amorphous InGaZnO4 (a-InGaZnO4), In atom (bonded to 6 O; 3.61 Å from the defect) at interstitial H (charge +1; as a hydroxyl; nearest metals Ga at 2.6 Å, In at 2.6 Å, Zn at 2.6 Å, Zn at 2.9 Å and Ga at 3.2 Å)
functional: r2SCAN meta-GGA
remark: not checked against measurements; a learned potential made the glass; includes a lasting rearrangement of the glass; without the cell's charged background, about 0.2 eV higher per unit of positive charge; with the core hole its sign may differ
initial-state In 1s binding-energy shift (relative to its element's mean in the defect-free film): -0.53 eV
initial-state In 1s binding-energy shift (relative to the same atom without the defect): -0.49 eV